formula & symmetry & case & functional & remark & result \\
\hline
AlN & - & Si-Li pair (Si$_{\mathrm{Al}}$–Li$_{\mathrm{Al}}$), charge -1 & r2SCAN & - & Bader effective charge of an individual N atom at a distance of 3.2 Å from the defect center -2.38 e; Bader effective charge of an individual N atom at a distance of 3.4 Å from the defect center -2.35 e; average net Bader charge of 2 aluminum atoms at a distance of 3.4 Å from the defect centre 2.40 e; average net Bader charge of 2 aluminum atoms at a distance of 4.0 Å from the defect centre 2.40 e; average net Bader charge of 2 aluminum atoms at a distance of 4.1 Å from the defect centre 2.40 e; Bader effective charge of an individual Al atom at a distance of 4.6 Å from the defect center 2.40 e \\
CoCp2 adsorbed on Si(111), with one Cl on each top Si atom & - & coverage 0.87 per nm², intact & r2SCAN+rVV10 & the gap nearly closes, so it's sensitive to the cell and method & q$_{ads}$ (Bader, net) 0.45 e; change in vacuum level on adsorption -2.09 eV; absolute Hirshfeld spin moment of the adsorbate 0.50 Bohr magnetons \\
InGaZnO$_4$ in the amorphous state & - & O atom (bonded to 2 In, 1 Ga and 1 Zn; 2.41 Å from the defect) at an O vacancy holding one H (charge -1; as H on metal; the missing O was bonded to 3 In; nearest metals In at 1.7 Å, In at 1.8 Å, In at 2.2 Å, Zn at 3.1 Å and In at 3.2 Å) & HSE06 on r2SCAN geometries & such values missed their lab check; a learned potential made the glass; it may ionize in a larger cell; metals trap two of the electrons, and in HSE06 such forms are almost never as stable as charge +1 & ¹⁷O NMR quadrupolar coupling parameter C_Q -1.54 MHz \\
HCOOH* on PhEt-covered Ru(10$\bar{1}$5) (1.8 PhEt nm⁻²) & - & 1.69 nm² cell, PhEt: ethylbenzene & rev-vdW-DF2 & this method missed its lab check on clean surfaces; an adsorbed state may be short-lived & surface binding energy of the adsorbate, E$_b$ (negative if bound) -1.23 eV \\
gas-phase dissociative electron attachment e⁻ + W(CO)5(NCMe) → W(CO)4(NCMe)⁻ + CO & - & NCMe: acetonitrile & PBE0-D3(BJ)//ωB97X-D3(BJ) & not checked against measurements & thermodynamic threshold energy at 0 K 0.29 eV \\
amorphous In-Ga-O with In:Ga = 1:5 & - & Ga atom (bonded to 4 O at 1.80 to 1.85 Å), defect-free, quenched sample 8 & r2SCAN & such values missed their lab check; a learned potential made the glass & ⁷¹Ga quadrupolar coupling constant C_Q -10.6 MHz; asymmetry parameter η of the electric field gradient tensor 0.64 \\
4H-SiC & - & Ti-Mg pair (Ti$_{\mathrm{Si}}$–Mg$_{\mathrm{Si}}$), on the quasi-cubic site of Si and the quasi-cubic site of Si, net spin 2 μB at charge 0 and 1 μB at charge -1 & HISS & the spin is unsure; such barriers missed their lab check, and real ones can be far lower & Marcus barrier for hole capture in charge state -1 0.10 eV \\
the aqueous cleavage of the W-O bond of WO2(OH)-OWO2OH (a cluster model of WO3) by HF2⁻ & - & 2 further explicit waters, etchant at 1 mol/L, a path on which the metal first binds the new group & B3LYP-D4/C-PCM & this method missed its lab check; rough, as its top isn't a saddle; the metal has fewer neighbors than in many solids, so may react far more easily than its film; the metal may hold too few waters; ωB97M-V's barriers on metals are below measured ones; forms with a further bridge, which can be much lower, were left out & free energy difference at 25 °C between the two points that fix the ωB97M-V barrier (upper minus lower) 40.3 kJ/mol \\
cubic Y$_2$O$_3$ & Ia$\bar{3}$ & Co substitutional on Y (Co$_{\mathrm{Y}}$), in its lowest form at each charge & r2SCAN & not checked against measurements & (-1/0) charge transition level above the VBM 1.77 eV; pressure derivative of the (0/-1) level position above the valence-band maximum 37 meV/GPa; d[E$_C$ − ε(0/-1)]/dP -10 meV/GPa \\
cubic BN & - & H interstitial defect (H$_{\mathrm{i}}$), net spin 0 μB at charge +1 and 1 μB at charge 0 & DD-r2SCAN & such barriers missed their lab check, and real ones can be far lower & non-radiative electron-capture barrier by Marcus theory, starting from charge state +1 0.55 eV \\
amorphous In-Ga-O with In:Ga = 1:2 & - & O atom (neighbours Ga at 1.83 Å (which has 4 O), In at 2.04 Å (5 O), In at 2.12 Å (5 O); 2.56 Å from the defect) at interstitial H (charge -1; as H on metal; nearest metals Ga at 1.7 Å, In at 1.9 Å, Ga at 3.1 Å, Ga at 3.2 Å and In at 3.2 Å) & r2SCAN & not checked against measurements; a learned potential made the glass; usually not the lowest form at this charge; includes a lasting rearrangement of the glass; without the cell's charged background, about 0.2 eV higher per unit of positive charge; with the core hole its sign may differ & O 1s binding energy shift without final-state effects, relative to the O average in the defect-free film -0.05 eV; initial-state O 1s core-level shift (CLS) from the same atom's binding energy in the pristine structure -0.42 eV \\
RhSi & Pnma & Cr diffusion via vacancies, on Rh's site, paired with a vacancy of Rh, axes b < a < c & r2SCAN & not checked against measurements; an upper bound; activation energies built on it missed their lab check & E$_m$ along [010] 3.07 eV; in-plane (001) migration barrier, upper bound 3.24 eV; upper bound on the migration barrier for three-dimensional diffusion 3.43 eV; peak energy of the highest impurity–vacancy exchange step, measured from the most strongly bound impurity–vacancy pair 2.30 eV \\
CdMg$_3$Te$_4$ & P$\bar{4}$3m & Cu substitutional on Mg (Cu$_{\mathrm{Mg}}$), an ordered alloy & G₀W₀@r2SCAN + r2SCAN+rVV10 relaxation energies & spin-orbit coupling matters here, and is left out; less sure for a partly filled d or f shell; the host's gap may be too narrow; not converged with the cell's size; not checked against measurements & (-1/0) charge transition level above the VBM 1.15 eV \\
polar Pca2_1 Hf$_{0.5}$Zr$_{0.5}$O$_2$(001) slab between the (110) faces of two molybdenum electrodes shorted together & - & 8 cation planes thick, ordered alloy, bcc Mo strained to fit the film, abrupt single-domain model, polarization counted from cubic fluorite, with Mo in place of all the outermost cations and 1 O added for each outermost cation at its top interface, polarized toward the top interface & r2SCAN+rVV10 & the same calculation in HSE06 missed its lab check & n-type SBH (polarization away from the interface) 1.64 eV; Schottky barrier for electrons Φ$_{Bn}$ (P toward the contact) 2.35 eV; φ$_{Bp}$ at the interface where P points from the electrode into the film 2.98 eV; Φ$_p$ (P pointing toward the interface) 2.27 eV \\
an extra Ni atom in organosilicate glass (SiCOH) with one methyl group to each Si & - & charge +1, Fermi level at mid-gap, mean over cells' lowest sites & r2SCAN+rVV10 on r2SCAN geometries & not checked against measurements; the glass is a bond-switching model & insertion energy relative to bulk Ni 2.65 eV; E$_{sol}$ (ref. free Ni atom) -2.20 eV \\
amorphous In-Ga-Zn-O (In:Ga:Zn = 1:2:1) & - & O atom (bonded to 1 In and 2 Ga; 2.58 Å from the defect) at an O vacancy with one H 2.3 Å away (charge -1; as H on metal; the missing O was bonded to 1 In, 2 Ga and 1 Zn; the metals nearest to the vacant site are Ga at 1.6 Å, In at 1.7 Å, Ga at 2.5 Å, Zn at 2.6 Å and In at 3.7 Å) & r2SCAN & not checked against measurements; a learned potential made the glass; metals trap two of the electrons, and in HSE06 such forms are almost never as stable as charge +1; without the cell's charged background, about 0.2 eV higher per unit of positive charge; with the core hole its sign may differ & O 1s binding energy shift without final-state effects, relative to the O average in the defect-free film -0.06 eV; initial-state O 1s core-level shift (CLS) from the same atom's binding energy in the pristine structure 0.13 eV \\
CuAu-I ordered GaInAs$_2$ & - & Cr substitutional on Ga (Cr$_{\mathrm{Ga}}$), net spin 3 μB at charge 0 and 4 μB at charge -1 & DD-r2SCAN & from an extrapolated curve; such barriers missed their lab check, and real ones can be far lower & classical activation energy for hole capture at charge -1, from the CC diagram 0.28 eV \\
monoclinic HfO2 & P21/c & La on Hf's site next to interstitial Li, charge +1, spin 1/2, about C1 symmetry, nucleus: Hf with 7 O at 1.99 to 2.26 Å, 2.23 Å from the atom with the most spin & PBEsol on HSE06 geometries & the isotropic part lacks core polarization & ¹⁷⁷Hf isotropic hyperfine parameter a$_{iso}$ -13.6 MHz; ¹⁷⁷Hf anisotropic hyperfine parameter b (A∥ = a + 2b) -0.66 MHz \\
decomposition step of surface-bound cyclic CCH$_2$CH$_2$CHCCH$_2$CHCH to cyclic CCH$_2$CHCHCCH$_2$CHCH plus adsorbed H on Rh(100) & - & - & rev-vdW-DF2 & not checked against measurements & ΔE$_r$ (each adsorbed species calculated separately) -0.20 eV \\
the reaction Hf(CH3O)(MeCp)2* → Hf(MeCp)2* + CH3O* on Si-terminated HfSi(210) (axes b < c < a) & - & - & harmonic transition-state theory on RPBE//rev-vdW-DF2 & - & log10 of the forward rate constant in s⁻¹ at 200 °C 1.8; log10 of the forward rate constant in s⁻¹ at 300 °C 3.8; log10 of the forward rate constant in s⁻¹ at 400 °C 5.2; log10 of the reverse reaction rate per site in s⁻¹ at unit coverages and 300 °C 9.4 \\
bixbyite In$_2$O$_3$ & - & Zn-Ti pair (Zn$_{\mathrm{In}}$–Ti$_{\mathrm{In}}$), charge +1, spin 1/2, on the In site with 6 O at a mean 2.19 Å and the In site with 6 O at a mean 2.19 Å, about C1 symmetry, nucleus: O with 3 In at 2.16 to 2.26 Å, with the most spin & PBEsol on HSE06 geometries & a lower, rearranged state exists & ¹⁷O hyperfine coupling (A$_{xx}$ + A$_{yy}$ + A$_{zz}$)/3 -23.3 MHz; electron–nuclear dipolar coupling constant T for ¹⁷O (A∥ = A$_{iso}$ + 2T) -81.6 MHz; e²qQ/h for ¹⁷O -6.92 MHz; integrated spin magnetization in the atom's Voronoi volume 0.555 electrons \\
pristine W(110) & - & F atom (bonded to 2 W of the surface; one of 3 alike) of the adsorbed product of the step WF4* → WF3* + F* (earlier: WF6 dissociates at its bond to F, then the fragment gives F to the face), coverage 0.88 per nm² & RPBE ΔSCF on r2SCAN+rVV10 geometries & not checked against measurements; the product may have lower forms & F 1s BE shift (after adding the work function of the surface without adsorbates, reference: F attached to W in WF$_6$ vapor) -4.04 eV \\
an adlayer of CO on Al/Cu-terminated θ-CuAl2(101) & - & 1.41 nm² cell & rev-vdW-DF2 & not checked against measurements; the surface itself rearranges; at best metastable in rev-vdW-DF2 & adsorption energy per adsorbate averaged over the adlayer, 14.9 per square nanometre, negative if bound -0.57 eV \\
heterobilayer of parallel GaSe-type InS stacked on ZrSe$_2$ in the AbC AbbA configuration & - & sites lettered from the bottom, anions in capitals, strained to a common lattice & HSE06 on r2SCAN+rVV10 geometries & not checked against measurements & calculated E$_g$ 1.3 eV \\
clean m-ZrO$_2$($\bar{1}$11) & - & etch step NF3(g) → 2 F (each on 1 Zr) + F (on 2 Zr) + N (on 1 O), which forms NO, with the surface's Zr-O and Zr-O parted, where the NO is held as a cation (NF3 breaking its N-F bond), 1.33 nm² cell & r2SCAN+rVV10 & not checked against measurements & pre-reaction adsorption energy, negative for a bound state -0.48 eV; energy of the product relative to the separated reactants -5.43 eV \\
GaN & - & Zn-Fe pair (Zn$_{\mathrm{Ga}}$–Fe$_{\mathrm{Ga}}$), charge 0, spin 2, about C1 symmetry, nucleus: Ga with 4 N at 1.94 to 1.97 Å, 3.21 Å from the atom with the most spin & HSE06 & - & ⁶⁹Ga quadrupole coupling constant 9.08 MHz; η$_Q$ 0.31; integrated spin magnetization in the atom's Voronoi volume 0.011 electrons; s contribution to the site's PAW-sphere spin magnetisation 0.003 electrons; local p-channel spin population (PAW-sphere projection) 0.007 electrons; atomic d spin population ρ$_d$ (PAW sphere) 0.002 electrons \\
gas-phase proton-transfer reaction W(CH$_3$)$_4$(OH)$_2$ + H$_2$O → W(CH$_3$)$_3$(OH)$_3$ + CH$_4$ & - & - & transition-state theory with Eckart tunneling on ωB97M-V//ωB97X-D3(BJ) & this method missed its lab check on rates & log₁₀ of the second-order rate constant (cm³ molecule⁻¹ s⁻¹) in the infinite-pressure limit at 100 °C -21.6; log₁₀ of the second-order rate constant (cm³ molecule⁻¹ s⁻¹) in the infinite-pressure limit at 200 °C -20.1; log₁₀ of the second-order rate constant (cm³ molecule⁻¹ s⁻¹) in the infinite-pressure limit at 300 °C -19.1; log₁₀ of the second-order rate constant (cm³ molecule⁻¹ s⁻¹) in the infinite-pressure limit at 400 °C -18.3 \\
amorphous In-Ga-Zn-O (In:Ga:Zn = 10:1:1) & - & O atom (bonded to 3 In; 3.71 Å from the defect) at interstitial H (charge -1; as a hydroxyl; nearest metals In at 2.3 Å, Zn at 2.4 Å, In at 2.5 Å, In at 2.7 Å and In at 2.9 Å) & HSE06 on r2SCAN geometries & such values missed their lab check; a learned potential made the glass; it may ionize in a larger cell; metals trap two of the electrons, and in HSE06 such forms are almost never as stable as charge +1; includes a lasting rearrangement of the glass & ¹⁷O NMR quadrupolar coupling parameter C_Q 4.76 MHz \\
hydroxylated hexagonal La$_2$O$_3$(0001) (10.0 OH/nm²) & - & Cl atom (in AlClHO; bonded to Al; accepting an H bond from O) of the adsorbed product of the step O-AlCl2* + H2O → O-AlCl(OH)* + HCl (earlier: AlCl3 monomer binds at O-H and loses Cl as HCl), coverage 0.83 per nm² & HSE06 ΔSCF on r2SCAN+rVV10 geometries & not checked against measurements; one of several forms of this termination; the surface is metastable, as it has a lower form; the product may have lower forms; a little less sure, as it converged slowly & E$_B$(Cl 2p3/2) − E$_B$(Cl 2p3/2, Cl bonded to Al in AlCl$_3$ gas) -3.44 eV \\
Sr_i in amorphous Ta$_2$O$_5$ & - & Fermi level at mid-gap & PBEsol on r2SCAN geometries & not checked against measurements; a learned potential made the glass & q of the most stable charge state 2 e \\
bare Ir(111) & - & surface Ir atom (bonded to 9 Ir, and to 2 C of the adsorbate; 0.2 Å above the adsorbate-free surface's top heavy atom; one of 2 alike) beside reacted MgCp2 (split into C5H5Mg (on Ir) and C5H5 (on Ir)), coverage 0.98 per nm² & r2SCAN ΔSCF on r2SCAN+rVV10 geometries & its lab check passed, but had no case like this; other products may be lower & Ir 4f7/2 binding energy (referenced to the Fermi level, calibrated to one measured line) 60.62 eV; Ir 4f7/2 binding energy shift relative to the substrate peak -0.19 eV; initial-state contribution to the Ir 4f7/2 core-level shift relative to the substrate peak -0.37 eV; core-hole screening contribution to the Ir 4f7/2 BE shift relative to the substrate signal 0.18 eV \\
amorphous In-Ga-O with In:Ga = 3:1 & - & metal atom (of those within 4 Å) whose 1s level changes most at an O vacancy (charge +2) & LAK ΔSCF on r2SCAN geometries & not checked against measurements; a learned potential made the glass; without the cell's charged background, about 0.2 eV higher per unit of positive charge; some sites aren't minima in HSE06; some sites include a lasting rearrangement of the glass & ΔE$_B$(Ga 2p) relative to the Ga average in the defect-free film (mean of 8 sites where the atom is Ga) 0.16 eV; minimum Ga 2p core-level shift (CLS) across 8 Ga sites, referenced to the mean Ga binding energy in the defect-free film -0.64 eV; Ga 2p BE shift vs. the defect-free film's Ga mean (highest of 8 sites occupied by Ga) 0.58 eV; site-averaged Ga 2p CLS in 4-fold oxygen coordination (5 sites, site BE minus mean Ga BE in the defect-free film) 0.17 eV; site-averaged Ga 2p CLS in 5-fold oxygen coordination (3 sites, site BE minus mean Ga BE in the defect-free film) 0.14 eV; ΔE$_B$(In 3d) relative to the In average in the defect-free film (mean of 27 sites where the atom is In) 0.39 eV \\